| crystal | space group | system | method | remark | result |
|---|---|---|---|---|---|
| ordered Hf0.5Zr0.5O2 | P-4m2 | neutral oxygen vacancy defect (Vac_O) (next to 2 Zr), 24-site supercell, all Δμ = 0 relative to the elemental phases | PW91 | - | formation enthalpy 6.0 eV |
| ordered W0.5Mo0.5Si2 | Cmmm | neutral molybdenum vacancy defect (Vac_Mo), 36-site supercell, all Δμ = 0 relative to the elemental phases | PET-OMat-S (machine-learned potential) | - | formation enthalpy 3.9 eV |
| theta-alumina | - | - | SevenNet-0 (machine-learned potential) | - | frequency of the highest optical mode at Γ in the computed cell 793.6 cm-1 |
| B20 cobalt monosilicide(0 0 1) slab | P213 | 6.6 Å thin film | r²SCAN | - | calculated bandgap energy 0.0 eV |
| NaMgAs | P4/nmm | germanium atom occupying an arsenic lattice site (Ge_As), 1 of 8 replaced | RPBE | - | calculated maximum bandgap in the neighbourhood of the Fermi energy 0.736 eV; calculated energy gap between occupied and unoccupied states 0.000 eV |
| ScBiFe2O6 | R3 | aluminum atom occupying an iron lattice site (Al_Fe) (3-fold site), 1 of 8 replaced | PBE | doubtful | substitution energy E_sub -4.0 eV |
| ZrPtGe | F-43m | - | HSE06 | - | calculated bandgap energy 1.6 eV |
| Ge7Si5 | P1 | bismuth atom occupying a germanium lattice site (Bi_Ge) (next to 3 Ge and 1 Si), 1 of 21 replaced | PBE+rVV10L | - | calculated maximum bandgap in the neighbourhood of the Fermi energy 0.409 eV; calculated energy gap between occupied and unoccupied states 0.000 eV |